Simulation summary

WO₃ (space group P4̄2₁m), native O interstitial (Oᵢ) / r²SCAN with HSE06 band edges (remark: The perfect crystal gains by a distortion that a defect or a carrier set off in another calculation, so it is probably unstable at 0 K, and these numbers are for the undistorted form) / (+/2+) thermodynamic transition level above the valence band edge 1.22 eV / (+/2+) thermodynamic transition level below the conduction band edge 1.25 eV / (0/+) thermodynamic transition level above the valence band edge 1.42 eV / (0/+) thermodynamic transition level below the conduction band edge 1.06 eV / (2−/0) thermodynamic transition level above the valence band edge 2.06 eV / (2−/0) thermodynamic transition level below the conduction band edge 0.42 eV
Zn₃BeO₄ (space group Pmn2₁), Zn-site Gd (GdZn), site 2a at 0 0.15 0 / r²SCAN with HSE06 band edges (remark: further charges may be stable; 4f levels left out) / (0/+) thermodynamic transition level above the valence band edge 3.43 eV / (0/+) thermodynamic transition level below the conduction band edge 0.06 eV
open-framework Si (Si24) (space group Cmcm), B on Si's site, site 8f at 0 0.03 0.09 / r²SCAN with HSE06 band edges / (−/0) thermodynamic transition level above the valence band edge 0.03 eV / (−/0) thermodynamic transition level below the conduction band edge 1.00 eV; vs expt.: Si (diamond, Fd-3m): defect level above the valence band 0.045 eV (for B, acceptor)
stannite Ag₂CdGeSe₄, Se-site N (NSe) / HSE06 hybrid DFT / (−/0) thermodynamic transition level above the valence band edge 0.27 eV / (−/0) thermodynamic transition level below the conduction band edge 0.61 eV
melt-quenched amorphous ZrO₂, Ni in an interstitial position (Niᵢ), mean over sites / HSE06 hybrid DFT (remark: this method failed its lab check; a learned potential made the glass; the carrier often lies away from the defect) / (3+/4+) thermodynamic transition level above the valence band edge 1.33 eV / (3+/4+) thermodynamic transition level below the conduction band edge 3.88 eV / (2+/4+) thermodynamic transition level above the valence band edge 1.05 eV / (2+/4+) thermodynamic transition level below the conduction band edge 4.16 eV
wurtzite ZnO, Zn-site Cr (CrZn) / HSE06 hybrid DFT (remark: further charges may be stable) / (+/2+) thermodynamic transition level above the valence band edge 1.48 eV / (+/2+) thermodynamic transition level below the conduction band edge 1.05 eV
Ca₂BiF (space group P2₁/c), Bi-site C (CBi) / HSE06 hybrid DFT (remark: further charges may be stable) / (−/0) thermodynamic transition level above the valence band edge 0.35 eV / (−/0) thermodynamic transition level below the conduction band edge 1.21 eV
rhombohedral LaAlO3 (space group R-3c), Mg on Al's site next to Mg on Al's site / HSE06 hybrid DFT (remark: the host may rearrange around Mg_Al–Mg_Al(+2); the host may rearrange around Mg_Al–Mg_Al(+1); a level of Mg_Al–Mg_Al may be missing) / (+/2+) thermodynamic transition level above the valence band edge 0.18 eV / (+/2+) thermodynamic transition level below the conduction band edge 5.28 eV